Computed values

formula  symmetry  case  method  result
rhombohedral Ti2In2N  No. 166  O_i^0 center, 35-atom supercell  hybrid DFT (HSE06)  density of states within about 0.4 eV of the Fermi level 0.387 states/eV per atom
orthorhombic TiV2SnO  No. 63  -  rSCAN  density of states within about 0.4 eV of the Fermi level 0.637 states/eV per atom
gamma'-MoC  -  In_Mo center (site 1 of 2), 1 in every 16 substituted  DFT (LDA)  density of states within about 0.4 eV of the Fermi level 0.435 states/eV per atom
rhombohedral MgLa2MoO6  No. 148  Sc_La center, 1 in every 6 substituted  DFT (r2SCAN)  density of states within about 0.4 eV of the Fermi level 0.314 states/eV per atom; spin polarisation near the Fermi level 99.88 %; net spin moment of the cell 6 μB; largest spin moment on one atom 1.355 μB
orthorhombic SrAl  No. 63  Al_Sr^0 center, 32-atom supercell  r2SCAN+SOC  density of states within about 0.4 eV of the Fermi level 0.595 states/eV per atom
tetragonal CaCoPdGe2  No. 119  Vac_Co^0 center, 25-atom supercell  DFT (r2SCAN)  density of states within about 0.4 eV of the Fermi level 0.495 states/eV per atom; spin polarisation near the Fermi level -1.27 %; net spin moment of the cell 4.382 μB; largest spin moment on one atom 1.260 μB
hexagonal Ti4SnN2O  No. 187  -  DFT (r2SCAN)  density of states within about 0.4 eV of the Fermi level 0.514 states/eV per atom
triclinic Hf5N2  No. 2  -  MS-PBEl  density of states within about 0.4 eV of the Fermi level 0.569 states/eV per atom
tetragonal YTaGe  No. 129  Ga_Ge center, 1 in every 8 substituted  HISS  density of states within about 0.4 eV of the Fermi level 0.572 states/eV per atom
tetragonal MgAgSn  No. 139  Pd_Ag center, 1 in every 10 substituted  r2SCAN+rVV10  density of states within about 0.4 eV of the Fermi level 0.324 states/eV per atom
triclinic PdTe4  No. 2  -  DFT (LDA)  density of states within about 0.4 eV of the Fermi level 0.558 states/eV per atom
rhombohedral Y8GaSb3Te4  No. 166  Pb_Sb center, 1 in every 6 substituted  r2SCAN+rVV10  density of states within about 0.4 eV of the Fermi level 0.270 states/eV per atom
cubic Sc3InO  No. 221  Vac_O^0 center, 35-atom supercell  hybrid DFT (HSE06)  density of states within about 0.4 eV of the Fermi level 0.629 states/eV per atom
triclinic Hf2TaS4Se2  No. 2  Sb_Se center, 1 in every 8 substituted  r2SCAN+D3(BJ)  density of states within about 0.4 eV of the Fermi level 0.255 states/eV per atom
monoclinic VMoPt4Si6  No. 6  Va_Si^0 center (site 5 of 6), 24-atom supercell  DFT (r2SCAN)  density of states within about 0.4 eV of the Fermi level 0.379 states/eV per atom
rhombohedral Ti4Co3Pd  No. 166  Co_Pd^0 center, 32-atom supercell  r2SCAN+rVV10  density of states within about 0.4 eV of the Fermi level 0.805 states/eV per atom; spin polarisation near the Fermi level 25.80 %; net spin moment of the cell 10.93 μB; largest spin moment on one atom 1.536 μB
YNi2Zn3  P6/mmm  Hf substituting for Y, 1 in 6  OFR2  density of states within about 0.4 eV of the Fermi level 0.596 states/eV per atom
trigonal K2NbCl6  No. 164  H_i^0 center, 27-atom supercell  DFT (r2SCAN)  density of states within about 0.4 eV of the Fermi level 0.650 states/eV per atom
CuO  P42/mmc  Ge substituting for Cu, 1 in 16  r2SCAN+SOC  density of states within about 0.4 eV of the Fermi level 0.577 states/eV per atom
tetragonal WPt6In  No. 123  -  hybrid DFT (HSE06)  density of states within about 0.4 eV of the Fermi level 0.481 states/eV per atom
monoclinic NiCu7  No. 10  Vac_Cu^0 center (site 2 of 5), 32-atom supercell  vdW-DF-C09  density of states within about 0.4 eV of the Fermi level 0.456 states/eV per atom
tetragonal Rh2PtSn  No. 123  Vac_Pt^0 center, 32-atom supercell  DFT-PBEsol  density of states within about 0.4 eV of the Fermi level 0.892 states/eV per atom
tetragonal Ba2Ti5O9  No. 123  H_i^0 center, 32-atom supercell  DFT-PBEsol  density of states within about 0.4 eV of the Fermi level 0.319 states/eV per atom
HfRuPdGa  I-4m2  neutral H interstitial, 32-atom cell  DFT-PBEsol  density of states within about 0.4 eV of the Fermi level 0.316 states/eV per atom